SnRh2BaAs [I4mm, tetragonal], zinc substituting for arsenic, 1 in 5 by PBEsol => DOS near EF (about ±0.4 eV) 0.439 states/eV per atom
MnCr5Si2 [P-4m2, tetragonal] by optB86b-vdW => DOS near EF (about ±0.4 eV) 0.783 states/eV per atom
Mg14GaSn [Amm2], neutral Mg vacancy (site 6 of 7), 32-atom cell by HSE06 => DOS near EF (about ±0.4 eV) 0.334 states/eV per atom
TiWCoPt [Pmmm], Sc substituting for Ti, 1 in 8 by r²SCAN => DOS near EF (about ±0.4 eV) 0.835 states/eV per atom
Pd6Ca2As3 [P31m, trigonal], cadmium substituting for calcium, 1 in 6 by r²SCAN => DOS near EF (about ±0.4 eV) 0.319 states/eV per atom
epsilon-FeSi-type NiSi, copper substituting for nickel, 1 in 16 by LAK (remark: doubtful: the average over energy may be far from the value at the Fermi level itself, and can even change the other way) => DOS near EF (about ±0.4 eV) 0.352 states/eV per atom
PdV2Te6, W substituting for V in a sheet, 1 in 6 by PBEsol => DOS near EF (about ±0.4 eV) 0.444 states/eV per atom, total spin moment ms of the cell 0.000 Bohr magnetons, largest atomic spin magnetic moment 0.000 Bohr magnetons
Ta3Si4 [I4/mmm, tetragonal] by r²SCAN => DOS near EF (about ±0.4 eV) 0.402 states/eV per atom
Ga8Cu4Y [C2/m, monoclinic], neutral vacant gallium site (site 3 of 4), 26-atom cell by optPBE-vdW => DOS near EF (about ±0.4 eV) 0.304 states/eV per atom
YCo2Ga2 [I4/mmm] by PBEsol => DOS near EF (about ±0.4 eV) 0.734 states/eV per atom
Nb2Zr4HfN7 [Cm, monoclinic], neutral vacant zirconium site (site 4 of 4), 42-atom cell by mBEEF => DOS near EF (about ±0.4 eV) 0.322 states/eV per atom
Ta4WMo5 [P4/mmm], neutral Mo vacancy (site 1 of 3), 40-atom cell by PBEsol => DOS near EF (about ±0.4 eV) 0.653 states/eV per atom
Y2PTe [R3m, rhombohedral], lanthanum substituting for yttrium (3-fold site), 1 in 14 by r²SCAN => DOS near EF (about ±0.4 eV) 0.426 states/eV per atom
InZnGeAs3 [Cm, monoclinic] by optB88-vdW => DOS near EF (about ±0.4 eV) 0.073 states/eV per atom
RuPuB4 [Cmmm, orthorhombic] by HSE06 (remark: not the ground state) => DOS near EF (about ±0.4 eV) 0.117 states/eV per atom, DOS spin polarization near EF 21.92 %, largest atomic spin magnetic moment 4.406 Bohr magnetons
Al9PtMo2 [R3, rhombohedral] by r²SCAN => DOS near EF (about ±0.4 eV) 0.374 states/eV per atom
Zr5Sb3Se [P6_3/mcm, hexagonal], neutral selenium self-interstitial, 36-atom cell by r²SCAN => DOS near EF (about ±0.4 eV) 0.535 states/eV per atom
Cu2Pt9Ti [P4/mmm, tetragonal] by PBEsol => DOS near EF (about ±0.4 eV) 0.878 states/eV per atom
cubic FeBaO3 [Pm-3m, cubic], cadmium substituting for iron, 1 in 7 by r²SCAN => DOS near EF (about ±0.4 eV) 0.099 states/eV per atom, DOS spin polarization near EF 88.62 %, total spin moment ms of the cell 22 Bohr magnetons
MoCo3Si5 [I-4m2], Ru substituting for Co (next to 8 Si), 1 in 12 by PBEsol => DOS near EF (about ±0.4 eV) 0.316 states/eV per atom
V4CP2N [P-3m1], neutral N-on-P antisite, 32-atom cell by optB88-vdW => DOS near EF (about ±0.4 eV) 0.647 states/eV per atom
Mn3Ge [P6_3/mmc, hexagonal], indium substituting for germanium, 1 in 6 by HSE06 => DOS near EF (about ±0.4 eV) 0.502 states/eV per atom, DOS spin polarization near EF -54.06 %, total spin moment ms of the cell 75.67 Bohr magnetons, largest atomic spin magnetic moment 4.282 Bohr magnetons
In2FeTi6 [P-62m, hexagonal], neutral vacant titanium site (13-fold site), 27-atom cell by LDA => DOS near EF (about ±0.4 eV) 1.240 states/eV per atom
Nb2Co3Cu [R-3m], neutral Cu vacancy, 24-atom cell by r²SCAN (remark: doubtful: the cells may be in different spin or electronic states, so their differences needn't come from the stated change) => DOS near EF (about ±0.4 eV) 0.979 states/eV per atom, total spin moment ms of the cell 23.46 Bohr magnetons
AlIn3Ag4Sr2 [P-4m2, tetragonal], neutral vacant strontium site, 30-atom cell by PBEsol => DOS near EF (about ±0.4 eV) 0.488 states/eV per atom
FeMg2O4 [I4_1/amd, tetragonal], neutral vacant oxygen site, 28-atom cell by PBEsol => DOS near EF (about ±0.4 eV) 0.329 states/eV per atom, DOS spin polarization near EF 97.91 %, total spin moment ms of the cell 18 Bohr magnetons, largest atomic spin magnetic moment 3.446 Bohr magnetons
SnLa2CaO [P4/mmm, tetragonal], neutral vacant calcium site, 30-atom cell by SG4 => DOS near EF (about ±0.4 eV) 0.712 states/eV per atom
NiPdGe [P4/nmm, tetragonal], molybdenum substituting for nickel, 1 in 8 by HISS => DOS near EF (about ±0.4 eV) 0.297 states/eV per atom
Cu8AuNi2 [C2/m, monoclinic] by HSE06 => DOS near EF (about ±0.4 eV) 0.298 states/eV per atom
Y4PdS2 [Cmcm] by vdW-DF3-opt1 => DOS near EF (about ±0.4 eV) 0.657 states/eV per atom
1T-NbS2, selenium substituting for sulfur, 2.78% Se by HSE06+D3(BJ) (remark: doubtful: the cells may differ in a second way, such as a distortion that only some of them made, so their differences needn't come from the stated change) => DOS near EF (about ±0.4 eV) 0.302 states/eV per atom
Ca2RhIn3 [P63/mmc], neutral Rh vacancy, 36-atom cell by HSE06 => DOS near EF (about ±0.4 eV) 0.406 states/eV per atom